DFT results

r2SCAN ΔSCF on r2SCAN+rVV10 geometries predicts that an In atom (in C2H6In; bonded to 2 C, and to 2 O of the surface) of the adsorbed product of the step O-H* + InMe3 → O-InMe2* + CH4 on hydroxylated (111)-oriented slab of bixbyite In₂O₃ with 3.4 bridged OH groups per nm² (coverage 0.56 × 10¹⁴ cm⁻²) (remark: its lab check passed, but had no case like this; its calibration, in a metal, may not carry over; the product may have lower forms) has a core-level In 3d5/2 binding energy (from the vacuum level of the adsorbate-free surface, calibrated to one measured line) of 448.76 eV.